Computed values

rhombohedral Ba4N2HI in R-3m, #166 / r2SCAN+D3(BJ)-ATM / computed smallest direct gap 1.395 eV
orthorhombic AlGaBAs3 in Imm2, #44 / rSCAN / computed smallest direct gap 0.979 eV
TeS2 in C2, +4.5% shear strain between [001] and [010] / TASK / computed smallest direct gap 2.413 eV
trigonal ZrHfS4 in P-3m1, #164 / MN12-SX / computed smallest direct gap 2.530 eV